Simulation summary

In2NbVO8 in P2 by r2SCAN meta-GGA => cell volume per atom 12 Å³/atom
tetragonal scheelite VBiO4 in I4_1/a, +3% (110) biaxial strain, out-of-plane dimension fixed by DFT (PBEsol) => energy difference ΔE with respect to the unstrained lattice 18.88 meV atom⁻¹, mean biaxial stress (tension positive) 6.369 GPa
SnSi2Ge3N8 in Pm by r2SCAN+D3(BJ)-ATM => mean clamped-ion dielectric constant 4.668, long-wavelength index of refraction (isotropic average) 2.161
Zn2SnSiO6 in R3 by SevenNet-l3i5+D3(BJ) (machine-learned potential) (remark: without LO-TO splitting) => ω_max(Γ) 737 1/cm
Mg8Se5S3 in I4/mmm by r2SCAN+rVV10 => cell volume per atom 19 Å³/atom
Ti2SiSb3 in P-4m2 by DFT (PBEsol) => cell volume per atom 19 Å³/atom
CsH2PO3S in Cm by HSE06 hybrid DFT => formation enthalpy -1.6 eV/atom
In5AlCa in P4/mmm by WC => density of electronic states g(E) within roughly 0.2 eV on either side of the Fermi level 0.369 states/eV per atom
Au2InSb in R-3m by optB86b-vdW => density of electronic states g(E) within roughly 0.2 eV on either side of the Fermi level 0.451 states/eV per atom, mean magnitude of the group velocity on the Fermi surface 10.74 10⁵ m/s
Be2Cu in Fd-3m by N12 => density of electronic states g(E) within roughly 0.2 eV on either side of the Fermi level 0.158 states/eV per atom, Drude plasma energy ħω_p averaged over directions 5.875 eV, orientation-averaged ρλ product 13.16 10⁻¹⁶ Ω m²
NbAu2 in I4/mmm by r2SCAN meta-GGA => formation enthalpy -0.2 eV/atom
LaCaNaBr6 in P3, biaxial ε_∥ = -0.75%, (11-20) plane by HSE06 hybrid DFT => calculated minimum direct energy gap 4.992 eV